DFT results

DFT (r2SCAN) predicts that MgS (F-43m) has a D_calc of 2.06 g cm⁻³ and a cohesive energy (E_coh) of 3.98 eV per atom. Experiment gives MgS (Fm-3m) a cohesive energy of 739 kJ/mol, or 3.83 eV per atom (heats of formation). Experiment gives MgS (NaCl type, Fm-3m) a density of 2.66 g/cm³. r2SCAN+rVV10 predicts that Sc2MgO (P63/mmc) has a D_calc of 3.13 g cm⁻³, a cohesive energy (E_coh) of 4.87 eV per atom and an electronic DOS g(E_F) of 0.658 per eV per atom. r2SCAN+rVV10 predicts that In2SnBi (P4mm) has a D_calc of 8.36 g cm⁻³, a formation energy with respect to competing phases of 122 meV/atom, a cohesive energy (E_coh) of 2.72 eV per atom and an electronic DOS g(E_F) of 0.51 per eV per atom. r2SCAN+rVV10 gives T2-Al₂C₂Mg a D_calc of 3.01 g cm⁻³, a formation energy with respect to competing phases of -43 meV/atom and a cohesive energy (E_coh) of 5.15 eV per atom. DFT (r2SCAN) predicts that ZnGaPS (R3m) has a D_calc of 4.11 g cm⁻³, a formation energy with respect to competing phases of 25 meV/atom and a cohesive energy (E_coh) of 3.38 eV per atom. DFT (r2SCAN) predicts that rhombohedral Ag₂₄F₈OS₇ (R3) has a D_calc of 7.00 g cm⁻³, a formation energy with respect to competing phases of 55 meV/atom and a cohesive energy (E_coh) of 3.03 eV per atom. DFT (r2SCAN) predicts that monoclinic CaLu₂Te₄ (P2/m) has a D_calc of 6.35 g cm⁻³, a formation energy with respect to competing phases of 9 meV/atom and a cohesive energy (E_coh) of 4.49 eV per atom. Measurements on CaLu2Te4 (rhombohedral) find a density of 6.42 g/cm³. DFT (r2SCAN) gives orthorhombic CaO₄Te (Pbcn) a D_calc of 4.65 g cm⁻³, a formation energy with respect to competing phases of -50 meV/atom and a cohesive energy (E_coh) of 4.59 eV per atom. r2SCAN+U gives tetragonal Gd₂MoO₆ (I4₁/acd) a D_calc of 7.00 g cm⁻³ and a formation energy with respect to competing phases of 11 meV/atom. DFT (r2SCAN) predicts that AgReO4 (I41/a) has a D_calc of 7.12 g cm⁻³, a formation energy with respect to competing phases of -147 meV/atom and a cohesive energy (E_coh) of 4.99 eV per atom. In the lab, it shows a density of 7.05 g/cm³ (298 K). DFT (PBEsol) predicts that orthorhombic CuPSe (Pnma) has a D_calc of 5.07 g cm⁻³, a formation energy with respect to competing phases of 6 meV/atom and an electronic DOS g(E_F) of 0.24 per eV per atom. r2SCAN0 gives Ca23MgHf4O32 (Cmmm) a D_calc of 4.25 g cm⁻³ and a formation energy with respect to competing phases of 29 meV/atom. DFT (r2SCAN) gives FeB-type NdPt a D_calc of 11.71 g cm⁻³, a formation energy with respect to competing phases of -96 meV/atom and an electronic DOS g(E_F) of 0.53 per eV per atom. DFT (r2SCAN) predicts that Pd3Ge (I4/mcm) has a D_calc of 10.91 g cm⁻³, a formation energy with respect to competing phases of 21 meV/atom, a cohesive energy (E_coh) of 4.46 eV per atom and an electronic DOS g(E_F) of 0.15 per eV per atom. DFT (r2SCAN) gives trigonal As₂Cu₂GdLi (P-3m1) a D_calc of 7.36 g cm⁻³, a formation energy with respect to competing phases of -14 meV/atom, a cohesive energy (E_coh) of 4.00 eV per atom and an electronic DOS g(E_F) of 0.04 per eV per atom. DFT (r2SCAN) predicts that trigonal N₃Y₂Zr (P-3m1) has a D_calc of 6.33 g cm⁻³, a formation energy with respect to competing phases of 6 meV/atom, a cohesive energy (E_coh) of 6.68 eV per atom and an electronic DOS g(E_F) of 0.17 per eV per atom.